Calculated properties

At the ωB97M-V/SMD//B3LYP-D4 level, the wet-chemical oxidation of the Si-Ge bond in SiGe (Si(GeH3)(OH)2-GeH3 cluster) by F⁻-containing aqueous H2O2 (multi-step oxidation pathway, 3 extra explicit waters, 1 mol L⁻¹ pre-associated etchant) (remark: this method missed its lab check; ωB97M-V's barriers for Ge and SiGe are far above those from measured etch rates) shows a gas-phase electronic part of the Gibbs energy barrier at 25 °C of 59.0 kJ/mol, a continuum solvation part of the Gibbs energy barrier at 25 °C of 0.9 kJ/mol, a zero-point part of the Gibbs energy barrier at 25 °C of -7.5 kJ/mol, a thermal enthalpy part of the Gibbs energy barrier at 25 °C of 1.2 kJ/mol and an entropic (-TΔS) part of the Gibbs energy barrier at 25 °C of -2.6 kJ/mol.
According to ωB97M-V/C-PCM//B3LYP-D4, the cleavage of the In–N bond by HF in water for the In(OH)F(H2O)-NHIn(OH)2(H2O) cluster model of InN (pathway with the entering group first bound to the metal, at 1 M etchant with 3 more explicit waters) (remark: this method missed its lab check; the change with temperature is unreliable; the metal has fewer neighbors than in many solids, so may react far more easily than its film; the metal may hold too few waters; ωB97M-V's barriers on metals are below measured ones; forms with a further bridge, which can be much lower, were left out) has a log10 of the Eyring rate per bond in s⁻¹ (80 °C, 1 mol/L of etchant) of 4.5.
At the DFT-r2SCAN level, Ta segregated at the Σ9 (221)[1-10] symmetric tilt grain boundary in bcc Mo (one impurity atom per 0.89 nm²) (remark: not checked against measurements) shows a free-surface segregation energy from a substitutional site in bulk Mo (negative if bound) (solute at its most stable site on either fracture surface) of -0.06 eV.
According to PBE0-D3(BJ)/SMD//B3LYP-D4, the breaking of the silicon-silicon bond in Si(SiH3)2(OH)-SiH3 (a molecular model of silicon) by the F⁻ ion in water (microsolvated by 6 extra waters, 1 mol/L etchant, associative route) (remark: this method missed its lab check; the change with temperature is unreliable; rough, as its top isn't a saddle) has a log10 of the Eyring rate per bond in s⁻¹ (80 °C, 1 mol/L of etchant) of 1.1.
At the r²SCAN + T-matrix level, Te on C's site in C (Fd-3m) (charge -1, 1 unpaired electron, Te relaxed off the site) (remark: not checked against measurements; leaves out scattering by the defect's spin or reorientation) shows a resonant phonon-scattering frequency of 5.5 THz.
At the r²SCAN+rVV10 level, an Ru atom adsorbed on free-standing defective graphene with a tetravacancy, one C and its first-neighbour shell being absent (remark: not checked against measurements; the atom falls into the opening, which then holds it; a hop in from further out wasn't calculated; leaving the opening costs more) shows a barrier to pass through the sheet from where it lands of 0.00 eV.
At the r²SCAN+rVV10 level, an inhibitor layer of hexafluoroacetylacetone (enol) (bound by Hhfac → C5HO2F6* + ½ H2) on bare TiN(100) surface (A = 1.78 nm², θ = 0.6 molecules nm⁻²) shows a mean length of the O-Ti bonds to the surface of 1.96 Å, a mean length of the C-Ti bonds to the surface of 2.60 Å, a mean length of the F-Ti bonds to the surface of 2.46 Å, a mean Bader charge of a molecule's largest adsorbed fragment of -1.74 e and a change in the cell's dipole moment from the uninhibited surface (positive if its positive end points outward) of -0.75 e Å.
At the r²SCAN+rVV10 level, a free-standing slab model of the anatase (I41/amd) TiO2 (112) surface containing 6 cation layers (1 O removed per 29 Å² of each surface, with 2 F added in place of each) (remark: not checked against measurements) shows a surface stress along the cell's 5.34 Å edge (positive if tensile) of -0.59 N/m, a surface stress perpendicular to the cell's 5.34 Å edge (positive if tensile) of 0.01 N/m and a magnitude of the shear surface stress along the cell's 5.34 Å edge of 0.49 N/m.
According to r²SCAN+rVV10, the band of the bend of SiH bonded to three Si (mixed with the symmetric Si-C stretch of CH3 bonded to Si; 3 modes per cell) at the reacting site after the step Si-H* + SiMe3Cl → Si-SiMe3* + HCl on 2×1-reconstructed (100) face of silicon with one hydrogen atom chemisorbed on every dimer atom (slab model with a cell area of 1.2 nm²) (remark: not checked against measurements; this method's intensities are noisy on Si and Ge, and weak ones by twofold or more; the product may have lower forms) has an infrared intensity (per cell, field normal to the surface) of 6.0 km/mol.
At the RPBE on rescaled r²SCAN geometries level, a freestanding 0.84 nm (10-10) film of hexagonal molybdenum monophosphide (P-6m2) (6-atomic-layer slab with inequivalent surfaces, ordered F overlayer adsorbed on the P-terminated top at a coverage of 9.7 atoms nm⁻², current in the [0001] direction at 300 K) (remark: not checked against measurements) shows a ballistic conductance per width of 8.16 G₀/nm, a ballistic conductance per cross-sectional area of 0.747 ×10¹⁵ S/m², a ratio to the bulk's ballistic conductance per area of 1.01, a ratio to the bulk's conductivity (at the same constant relaxation time) of 0.552 and a ratio to the clean film's ballistic conductance (along the same crystal direction) of 0.988.
At the r²SCAN on r²SCAN+rVV10 geometries level, the reaction Si-C + H2O → Si-OH + H-C of one molecule with one Si-C bond in hydrogenated amorphous silicon carbonitride (SiCN:H) with 21% H (modelled as Si46N32C26H28) (at one 1.9 Å bond picked as typical, with the attacked Si bonded to 2 N and 2 C, and the leaving C to 2 H and 2 Si at angles of 107°, 110° and 112° to the bond) (remark: barely checked against measurements; the glass is a bond-switching model; this glass's gap and easiest reactions may be those of defects; probably about 0.2 eV too low, to judge by coupled cluster on molecules) shows a transition-state energy (relative to the free gas and the empty glass) of 2.56 eV.
According to r²SCAN+rVV10, Co substitutional at the Mo site of freestanding single-layer 2H-MoSe2 (remark: a lower bound, as the guest's own compounds aren't counted; not checked against measurements) has a formation energy when neutral (Mo-rich, with Co from hcp Co) of 3.44 eV and a formation energy when neutral (Se-rich, with Co from hcp Co) of 1.40 eV.